At the optB88-vdW level, a (001)-cut slab of Mg$_{2}$Ag intermetallic (around 10 angstroms thick, outermost magnesium swapped out for cadmium) (remark: doubtful) shows a density of states within about 0.2 eV of the Fermi level of 0.397 states/eV per atom.
According to PBEsol, the tetragonal SiS$_{2}$(110) surface (I$\bar{4}$2d, No. 122) (10.0 Å thick film) (remark: doubtful: it includes the strain energy of another functional's geometry) has a surface energy of 0.76 J/m².